Simulation summary

Within optPBE-vdW, Mg₃Pt₂Sn₂ (R3̄m, no. 166) is found to have an E_f of -0.54 eV/atom.
FeMgSe (P3̄m1, no. 164) was studied in rev-vdW-DF2, where its E_f equals -0.28 eV/atom.